Relaxed structures from a DFT study of SiH3SiHSiH3 adsorbed on Ru/Si-terminated CsCl-type RuSi(110) precovered with 12.3 F per nm²

They can include metastable forms and reference structures, such as a clean host or a free molecule. Learned potentials proposed many of the starting structures, and made any amorphous part.

A slab (F12H7Ru32Si35), relaxed in rev-vdW-DF2 with the first 32 atoms held:
86
Lattice="10.1525 0 0 -3.3842 9.5719 0 0 0 25" pbc="T T F"
Ru 0.846 1.196 6
Si 3.384 1.196 6
Ru 5.922 1.196 6
Si 8.46 1.196 6
Si 0 3.59 6
Ru 2.538 3.59 6
Si 5.076 3.59 6
Ru 7.614 3.59 6
Ru -0.846 5.982 6
Si 1.692 5.982 6
Ru 4.23 5.982 6
Si 6.768 5.982 6
Si -1.692 8.375 6
Ru 0.846 8.375 6
Si 3.384 8.375 6
Ru 5.922 8.375 6
Si 0 0 8.072
Ru 2.538 0 8.072
Si 5.076 0 8.072
Ru 7.614 0 8.072
Ru -0.846 2.393 8.072
Si 1.692 2.393 8.072
Ru 4.23 2.393 8.072
Si 6.768 2.393 8.072
Si -1.692 4.786 8.072
Ru 0.846 4.786 8.072
Si 3.384 4.786 8.072
Ru 5.922 4.786 8.072
Ru -2.538 7.179 8.072
Si 0 7.179 8.072
Ru 2.538 7.179 8.072
Si 5.076 7.179 8.072
Ru 7.62 3.563 10.004
Ru 2.55 3.655 10.006
Ru -0.843 5.943 10.024
Ru 0.89 8.356 10.033
Ru 5.891 8.373 10.014
Ru 0.808 1.169 10.055
Si 3.281 1.239 10.123
Ru 5.903 1.153 10.1
Si -1.65 8.307 10.126
Si 8.438 1.258 10.249
Si 5.116 3.516 10.187
Si 0.023 3.567 10.159
Si 1.665 6.041 10.221
Ru 4.197 6.025 10.166
Si 6.773 5.978 10.16
Si 3.402 8.389 10.174
Ru -0.789 9.485 11.934
Ru 4.023 2.397 11.958
Ru 5.977 4.705 11.996
Ru 7.582 7.242 12.002
Si 5.15 0.026 12.228
Ru -0.836 2.481 12.161
Ru 0.848 4.783 12.167
Ru 4.338 9.495 12.233
Si 3.314 4.792 12.348
Si 5.146 7.14 12.255
Ru 2.587 7.263 12.314
Si 0.062 0.116 12.396
Si -1.633 4.843 12.53
Si 7.528 1.891 13.582
F 6.287 2.99 13.638
Si 0.67 6.596 13.599
F -0.654 7.638 13.584
F 4.81 0.926 13.658
F 2.434 2.247 13.774
F 5.612 6.517 13.766
F 3.794 4.653 13.94
H 3.059 7.019 13.944
F 0.622 0.065 13.954
Si 1.312 3.447 14.051
F 8.25 5.095 14.15
F 0.017 2.514 14.431
Si 3.586 8.615 14.435
F 7.803 1.807 15.163
F 0.816 6.5 15.19
F 1.724 3.948 15.505
H 0.493 9.124 15.593
H 6.586 7.922 15.693
Si 1.91 9.253 16.025
Si 5.152 7.891 16.078
H 5.576 1.08 16.451
H 4.722 6.53 16.511
H 2.164 8.326 17.17
H 4.911 8.864 17.188

A slab (F12H7Ru32Si35), relaxed in rev-vdW-DF2 with the first 32 atoms held:
86
Lattice="10.1525 0 0 -3.3842 9.5719 0 0 0 25" pbc="T T F"
Ru 0.846 1.196 6
Si 3.384 1.196 6
Ru 5.922 1.196 6
Si 8.46 1.196 6
Si 0 3.59 6
Ru 2.538 3.59 6
Si 5.076 3.59 6
Ru 7.614 3.59 6
Ru -0.846 5.982 6
Si 1.692 5.982 6
Ru 4.23 5.982 6
Si 6.768 5.982 6
Si -1.692 8.375 6
Ru 0.846 8.375 6
Si 3.384 8.375 6
Ru 5.922 8.375 6
Si 0 0 8.072
Ru 2.538 0 8.072
Si 5.076 0 8.072
Ru 7.614 0 8.072
Ru -0.846 2.393 8.072
Si 1.692 2.393 8.072
Ru 4.23 2.393 8.072
Si 6.768 2.393 8.072
Si -1.692 4.786 8.072
Ru 0.846 4.786 8.072
Si 3.384 4.786 8.072
Ru 5.922 4.786 8.072
Ru -2.538 7.179 8.072
Si 0 7.179 8.072
Ru 2.538 7.179 8.072
Si 5.076 7.179 8.072
Ru 7.635 3.555 9.963
Ru -0.829 5.966 9.998
Ru 5.891 8.392 10.023
Ru 0.808 1.202 10.098
Ru 5.888 1.156 10.118
Ru 2.555 3.636 10.052
Si 5.158 3.567 10.094
Si 6.807 6.005 10.126
Si -1.639 8.329 10.086
Ru 0.88 8.396 10.11
Si 3.425 8.356 10.148
Si 8.421 1.243 10.221
Si 0.013 3.562 10.171
Si 1.634 6.037 10.211
Ru 4.214 6.008 10.177
Si 3.314 1.304 10.363
Ru 6.181 4.686 11.939
Ru -2.548 7.253 11.972
Ru -0.972 9.414 12.035
Ru 4.397 2.668 12.071
Si 1.89 9.402 12.08
Si -0.039 0.184 12.233
Ru 9.084 2.498 12.169
Ru 0.731 4.799 12.174
Si 3.143 4.769 12.182
Ru 2.615 7.143 12.341
Ru 4.318 9.417 12.258
Si 5.201 7.016 12.351
Si -1.661 4.889 12.731
F 4.295 0.437 13.323
Si 0.669 6.591 13.641
F 0.726 0.104 13.736
Si 7.404 1.761 13.651
F 2.314 2.187 13.728
F 3.816 4.295 13.67
F -0.601 7.689 13.679
F 5.876 2.419 13.802
F 5.458 6.322 13.867
Si 1.231 3.395 14.008
H 3.075 6.888 13.962
F 8.258 5.135 14.345
Si 3.494 8.553 14.425
F -0.066 2.499 14.451
F 7.77 1.793 15.214
F 0.845 6.476 15.231
F 1.726 3.937 15.427
H 6.53 8.018 15.555
H 0.42 9.15 15.644
Si 5.126 7.939 16.042
Si 1.851 9.268 16.024
H 5.539 1.103 16.407
H 4.793 6.588 16.576
H 4.916 8.96 17.115
H 2.136 8.37 17.182

A slab (F12H7Ru32Si35), relaxed in rev-vdW-DF2 with the first 32 atoms held:
86
Lattice="10.1525 0 0 -3.3842 9.5719 0 0 0 25" pbc="T T F"
Ru 0.846 1.196 6
Si 3.384 1.196 6
Ru 5.922 1.196 6
Si 8.46 1.196 6
Si 0 3.59 6
Ru 2.538 3.59 6
Si 5.076 3.59 6
Ru 7.614 3.59 6
Ru -0.846 5.982 6
Si 1.692 5.982 6
Ru 4.23 5.982 6
Si 6.768 5.982 6
Si -1.692 8.375 6
Ru 0.846 8.375 6
Si 3.384 8.375 6
Ru 5.922 8.375 6
Si 0 0 8.072
Ru 2.538 0 8.072
Si 5.076 0 8.072
Ru 7.614 0 8.072
Ru -0.846 2.393 8.072
Si 1.692 2.393 8.072
Ru 4.23 2.393 8.072
Si 6.768 2.393 8.072
Si -1.692 4.786 8.072
Ru 0.846 4.786 8.072
Si 3.384 4.786 8.072
Ru 5.922 4.786 8.072
Ru -2.538 7.179 8.072
Si 0 7.179 8.072
Ru 2.538 7.179 8.072
Si 5.076 7.179 8.072
Ru 0.793 1.203 9.944
Ru 2.576 3.622 9.984
Ru 5.869 8.389 10.044
Si 3.315 1.239 10.069
Ru 5.935 1.169 10.136
Si 0.039 3.512 10.145
Ru 7.659 3.595 10.13
Ru -0.831 5.956 10.056
Ru 4.209 6 10.061
Ru 0.876 8.418 10.128
Si 1.699 6.022 10.186
Si 6.781 6.062 10.16
Si -1.626 8.395 10.196
Si 3.433 8.353 10.163
Si 8.415 1.198 10.27
Si 5.088 3.541 10.255
Ru 2.05 0.374 11.975
Ru 4.05 2.259 12.002
Ru 5.939 4.874 12.002
Si -1.417 4.629 12.137
Ru 0.977 4.67 12.093
Ru -2.511 7.36 12.055
Si 1.896 9.367 12.132
Ru -0.548 2.178 12.166
Ru 2.676 7.084 12.304
Si 5.246 7.238 12.334
Si 3.439 4.634 12.448
Ru 4.327 9.471 12.401
Si 6.704 9.49 13.074
F 4.412 0.397 13.441
F 7.932 4.876 13.579
Si 0.74 6.358 13.617
F -0.649 7.264 13.63
Si 1.207 2.999 13.686
F 5.615 6.422 13.805
F 2.59 2.108 13.941
F 6.152 2.5 13.946
H 3.145 6.704 13.871
Si 7.429 1.507 14.128
F 3.775 4.463 14.071
F 8.636 2.601 14.29
Si 3.346 8.354 14.48
F -3.208 9.47 14.686
F 0.805 3.151 15.223
F 0.959 6.162 15.197
H 0.162 8.642 15.478
F 7.408 1.105 15.695
Si 1.518 9.059 15.913
H 6.16 7.389 16.016
H 4.908 0.962 16.096
Si 4.694 7.447 16.236
H 4.128 6.089 16.488
H 1.843 8.389 17.207
H 4.39 8.336 17.395

A slab (F12H7Ru32Si35), relaxed in rev-vdW-DF2 with the first 32 atoms held:
86
Lattice="10.1525 0 0 -3.3842 9.5719 0 0 0 25" pbc="T T F"
Ru 0.846 1.196 6
Si 3.384 1.196 6
Ru 5.922 1.196 6
Si 8.46 1.196 6
Si 0 3.59 6
Ru 2.538 3.59 6
Si 5.076 3.59 6
Ru 7.614 3.59 6
Ru -0.846 5.982 6
Si 1.692 5.982 6
Ru 4.23 5.982 6
Si 6.768 5.982 6
Si -1.692 8.375 6
Ru 0.846 8.375 6
Si 3.384 8.375 6
Ru 5.922 8.375 6
Si 0 0 8.072
Ru 2.538 0 8.072
Si 5.076 0 8.072
Ru 7.614 0 8.072
Ru -0.846 2.393 8.072
Si 1.692 2.393 8.072
Ru 4.23 2.393 8.072
Si 6.768 2.393 8.072
Si -1.692 4.786 8.072
Ru 0.846 4.786 8.072
Si 3.384 4.786 8.072
Ru 5.922 4.786 8.072
Ru -2.538 7.179 8.072
Si 0 7.179 8.072
Ru 2.538 7.179 8.072
Si 5.076 7.179 8.072
Ru 0.848 1.196 9.982
Ru 2.548 3.644 10
Ru 7.621 3.581 10.023
Ru -0.833 5.935 10.041
Ru 4.196 6.029 10.048
Ru 5.887 8.39 10.045
Ru 5.941 1.153 10.077
Si 3.342 1.275 10.134
Ru 0.91 8.355 10.073
Si 5.114 3.542 10.154
Si 0.018 3.561 10.176
Si 1.658 6.002 10.241
Si 6.766 5.981 10.159
Si -1.672 8.305 10.183
Si 3.393 8.383 10.173
Si 8.473 1.251 10.328
Ru -0.805 9.568 11.906
Ru 4.127 2.457 11.99
Ru 5.855 4.764 12.014
Si 5.147 7.073 12.114
Ru 7.548 7.221 12.081
Ru 9.189 2.56 12.217
Ru 0.889 4.678 12.221
Si 1.663 9.521 12.235
Ru 2.643 7.149 12.266
Ru 4.269 9.501 12.303
Si 8.445 4.801 12.455
Si 3.332 4.774 12.563
F 0.758 0.876 12.866
Si 6.489 9.105 13.124
Si 7.4 1.874 13.614
Si 0.641 6.49 13.601
F -0.691 7.499 13.557
F 5.955 2.701 13.695
F 4.433 0.062 13.808
F 2.52 2.287 14.023
H 2.547 7.282 13.977
F 8.164 5.008 14.088
Si 1.307 3.402 14.192
F 3.824 4.711 14.15
Si 3.788 8.373 14.43
F 0.022 2.489 14.607
F 6.788 9.051 14.716
H 6.09 6.058 15.051
F 7.73 1.904 15.185
F 0.767 6.484 15.195
F 1.666 4.034 15.612
Si 5.091 6.896 15.774
H 5.29 1.051 15.999
Si 2.564 9.32 16.266
H 4.064 6.048 16.447
H 1.575 8.304 16.716
H 5.769 7.748 16.79
H 3.624 9.476 17.304

A slab (F12H7Ru32Si35), relaxed in rev-vdW-DF2 with the first 32 atoms held:
86
Lattice="10.1525 0 0 -3.3842 9.5719 0 0 0 25" pbc="T T F"
Ru 0.846 1.196 6
Si 3.384 1.196 6
Ru 5.922 1.196 6
Si 8.46 1.196 6
Si 0 3.59 6
Ru 2.538 3.59 6
Si 5.076 3.59 6
Ru 7.614 3.59 6
Ru -0.846 5.982 6
Si 1.692 5.982 6
Ru 4.23 5.982 6
Si 6.768 5.982 6
Si -1.692 8.375 6
Ru 0.846 8.375 6
Si 3.384 8.375 6
Ru 5.922 8.375 6
Si 0 0 8.072
Ru 2.538 0 8.072
Si 5.076 0 8.072
Ru 7.614 0 8.072
Ru -0.846 2.393 8.072
Si 1.692 2.393 8.072
Ru 4.23 2.393 8.072
Si 6.768 2.393 8.072
Si -1.692 4.786 8.072
Ru 0.846 4.786 8.072
Si 3.384 4.786 8.072
Ru 5.922 4.786 8.072
Ru -2.538 7.179 8.072
Si 0 7.179 8.072
Ru 2.538 7.179 8.072
Si 5.076 7.179 8.072
Ru 0.858 1.175 9.947
Ru 5.95 1.206 10.011
Ru 2.509 3.612 10.043
Ru 5.893 8.367 10.01
Si 5.08 3.536 10.121
Ru 7.7 3.589 10.056
Ru 4.187 5.959 10.071
Ru 0.837 8.362 10.05
Si 3.363 1.132 10.211
Si 8.476 1.186 10.23
Si -0.011 3.443 10.238
Si 1.617 5.914 10.184
Ru -0.871 6.016 10.199
Si 3.358 8.334 10.226
Si -1.814 8.383 10.204
Si 6.663 5.996 10.253
Ru 2.275 0.099 12.105
Ru 4.146 2.294 12.118
Ru 6.007 4.547 12.086
Si 3.408 4.616 12.087
Si -0.089 7.446 12.08
Ru 4.167 9.564 12.068
Ru 2.326 6.991 12.175
Ru 7.413 7.196 12.207
Ru -0.405 1.868 12.289
Ru 0.73 4.551 12.32
Si -1.725 4.918 12.361
Si 6.547 2.161 12.524
H 2.611 8.703 12.49
Si 1.892 2.486 12.964
Si 6.704 9.271 13.341
F -1.829 5.945 13.839
H 9.307 1.8 13.928
F 4.207 6.761 13.916
Si 5.836 6.558 13.961
F 5.104 9.081 13.998
F 6.863 2.175 14.142
Si 4.418 1.063 14.231
Si -0.483 3.453 14.187
Si 1.303 5.982 14.201
F 3.133 0.026 14.331
F 5.86 4.926 14.323
H 8.275 3.871 14.49
F 2.176 9.527 14.522
F 2.029 2.429 14.596
F -2.787 9.465 14.802
F 0.196 6.845 15.022
F 6.219 7.071 15.422
H 0.15 3.386 15.527
F 4.412 1.909 15.582
H 3.761 4.493 15.668
Si 2.677 5.426 16.061
H 3.197 6.705 16.619
H 1.731 4.785 17.021

A slab (F12H7Ru32Si35), relaxed in rev-vdW-DF2 with the first 32 atoms held:
86
Lattice="10.1525 0 0 -3.3842 9.5719 0 0 0 25" pbc="T T F"
Ru 0.846 1.196 6
Si 3.384 1.196 6
Ru 5.922 1.196 6
Si 8.46 1.196 6
Si 0 3.59 6
Ru 2.538 3.59 6
Si 5.076 3.59 6
Ru 7.614 3.59 6
Ru -0.846 5.982 6
Si 1.692 5.982 6
Ru 4.23 5.982 6
Si 6.768 5.982 6
Si -1.692 8.375 6
Ru 0.846 8.375 6
Si 3.384 8.375 6
Ru 5.922 8.375 6
Si 0 0 8.072
Ru 2.538 0 8.072
Si 5.076 0 8.072
Ru 7.614 0 8.072
Ru -0.846 2.393 8.072
Si 1.692 2.393 8.072
Ru 4.23 2.393 8.072
Si 6.768 2.393 8.072
Si -1.692 4.786 8.072
Ru 0.846 4.786 8.072
Si 3.384 4.786 8.072
Ru 5.922 4.786 8.072
Ru -2.538 7.179 8.072
Si 0 7.179 8.072
Ru 2.538 7.179 8.072
Si 5.076 7.179 8.072
Ru 0.947 1.209 10.036
Ru 7.564 3.619 10.034
Ru -0.856 5.964 10.02
Ru 5.934 8.397 10.007
Si 3.41 1.188 10.131
Ru 5.878 1.222 10.094
Ru 4.233 5.974 10.068
Ru 0.832 8.405 10.051
Si 8.357 1.194 10.166
Si -0.111 3.599 10.243
Ru 2.654 3.576 10.155
Si 1.558 5.959 10.242
Si 3.4 8.261 10.161
Si -1.691 8.352 10.165
Si 6.734 6.007 10.323
Si 5.15 3.531 10.358
Ru -0.767 2.184 12.035
Si 1.684 2.341 12.042
Si 3.429 4.913 12.03
Ru 4.171 9.419 11.985
Si 5.09 0.014 12.054
Ru -2.543 7.289 12.083
Ru 2.574 0.048 12.237
Ru 2.196 7.163 12.253
Si 6.781 9.485 12.26
Ru 0.91 4.509 12.4
Ru 5.789 4.92 12.396
Ru 4.364 2.328 12.569
Si 0.194 7.726 13.328
F -1.016 6.537 13.419
F 7.505 1.586 13.589
F 7.8 4.304 13.704
F 4.844 8.078 13.734
H 1.399 3.788 13.767
H 2.879 7.168 13.815
F 9.997 0.231 13.884
H -1.253 9.53 13.862
Si 5.684 6.677 14.03
Si -0.749 4.202 14.109
Si 2.275 5.576 14.122
Si 5.981 1.725 14.216
Si 4.286 4.154 14.175
Si 2.967 1.445 14.315
F 7.065 7.232 14.675
H 1.79 2.195 14.848
F -0.672 2.722 14.763
F 5.877 0.262 14.89
F 0.351 7.907 14.924
F 4.903 6.367 15.434
H 3.596 0.829 15.514
F 6.321 2.629 15.498
F -0.67 5.076 15.451
H 1.839 5.78 15.529
H 4.423 3.926 15.639

A slab (F12Ru32Si32), relaxed in rev-vdW-DF2 with the first 32 atoms held:
76
Lattice="10.1525 0 0 -3.3842 9.5719 0 0 0 25" pbc="T T F"
Ru 0.846 1.196 6
Si 3.384 1.196 6
Ru 5.922 1.196 6
Si 8.46 1.196 6
Si 0 3.59 6
Ru 2.538 3.59 6
Si 5.076 3.59 6
Ru 7.614 3.59 6
Ru -0.846 5.982 6
Si 1.692 5.982 6
Ru 4.23 5.982 6
Si 6.768 5.982 6
Si -1.692 8.375 6
Ru 0.846 8.375 6
Si 3.384 8.375 6
Ru 5.922 8.375 6
Si 0 0 8.072
Ru 2.538 0 8.072
Si 5.076 0 8.072
Ru 7.614 0 8.072
Ru -0.846 2.393 8.072
Si 1.692 2.393 8.072
Ru 4.23 2.393 8.072
Si 6.768 2.393 8.072
Si -1.692 4.786 8.072
Ru 0.846 4.786 8.072
Si 3.384 4.786 8.072
Ru 5.922 4.786 8.072
Ru -2.538 7.179 8.072
Si 0 7.179 8.072
Ru 2.538 7.179 8.072
Si 5.076 7.179 8.072
Ru 2.537 3.594 10.04
Ru 7.629 3.572 10.028
Ru 4.218 5.943 9.967
Ru 5.934 8.401 9.951
Ru 0.827 1.179 10.09
Ru 5.89 1.165 10.117
Si 5.098 3.56 10.12
Ru -0.849 5.944 10.057
Si 6.719 5.98 10.143
Si -1.67 8.3 10.102
Si 3.439 8.34 10.064
Ru 0.848 8.42 10.101
Si 0.015 3.548 10.18
Si 1.643 5.994 10.195
Si 8.422 1.243 10.257
Si 3.278 1.222 10.367
Ru 5.851 4.803 12.001
Ru 7.352 7.275 11.992
Ru 4.28 2.571 12.085
Ru 2.745 7.088 12.069
Ru -0.987 9.271 12.075
Si 2.03 9.315 12.146
Ru 4.395 9.37 12.124
Ru 9.229 2.49 12.199
Ru 0.815 4.746 12.199
Si 0.031 0.203 12.292
Si 3.245 4.737 12.439
Si 8.379 4.944 12.453
Si 5.067 7.063 12.907
F 4.423 0.439 13.324
Si 7.448 1.645 13.565
Si 0.956 6.627 13.59
F -0.323 7.706 13.64
F 6.03 2.509 13.708
F 0.805 0.101 13.794
F 2.38 2.246 13.884
F 3.747 4.499 14.02
Si 1.224 3.403 14.097
F 8.2 5.239 14.074
F -0.094 2.461 14.408
F 5.25 6.924 14.508
F 7.716 1.417 15.121
F 1.33 6.669 15.138
F 1.518 3.947 15.561
